Within PBEsol, from the optical spectrum, Mg₂CaSi₃ in P6/mmm (wavelength: 250, thickness: 10) is found to have a plasma frequency of the conduction electrons of 6.44 eV.

Within r²SCAN, Sr₂As in R3̄m is found to have a ρ(300 K) of 60.2 micro-ohm cm.

Within BSE on r2SCAN, LiIO3 in P63 is found to have a linear dichroism at the O 1s absorption edge of 1.266 Mb and a BSE depth of the lowest-energy O K-edge XAS peak below the CBM of 2.6 eV.

ZnIn2Te4 in I-4 was studied in the Wannier-Mott model (on r2SCAN's masses and permittivity), where its exciton Bohr radius (Wannier-Mott model) equals 51.1 Å and its Wannier–Mott exciton Rydberg energy Ry* equals 0.016 eV.

Within r2SCAN, from the Fermi surface, Al₂ZnFe₃ in C2/m is found to have a direction-averaged plasma frequency of 3.70 eV.

Rb2AgPdCl5 in P4/mmm was studied in HSE06, where its computed band-gap energy equals 1.93 eV.

ZrLi₂Rb₂Te₄ in P4₂/mcm was studied in r2SCAN, of the electrons alone, at long wavelengths, where its refractive index n equals 2.081 and its birefringence δ equals 0.026.

Within r²SCAN, Ir₂SrGeAs in I4mm is found to have an enthalpy of formation of -0.70 eV/atom.

WO₃ in P6₃ was studied in r²SCAN, where its energy gain from the polar distortion equals 17.0 meV atom⁻¹ and its energy barrier for polarization reversal equals 17.0 meV atom⁻¹.

HgIrLu₂ in Fm3̄m was studied in r²SCAN, where its enthalpy of formation equals -0.71 eV/atom.

CaAlSiN3 in Cc was studied in r²SCAN, where its enthalpy of formation equals -1.35 eV/atom.

CdCs₂P₂O₇ in Pnma was studied in r²SCAN, where its enthalpy of formation equals -2.33 eV/atom.